Within HSE06 on r2SCAN geometries, an O atom (of a hydroxyl; neighbours Ga at 1.92 Å (which has 4 O), Ga at 1.92 Å (4 O); H at 0.983 Å; 0.98 Å from the defect) at interstitial H (charge -1; as a hydroxyl; nearest metals Ga at 2.3 Å, Ga at 2.4 Å, Ga at 3.0 Å, Ga at 3.0 Å and Ga at 3.1 Å) in a-InGaZnO4 at a low density of 5.53 g/cm³ (remark: such values missed their lab check; a learned potential made the glass; metals trap two of the electrons, and in HSE06 such forms are almost never as stable as charge +1; includes a lasting rearrangement of the glass) is found to have a quadrupole coupling C_Q of ¹⁷O of 7.38 MHz and a field-gradient asymmetry η of 0.53.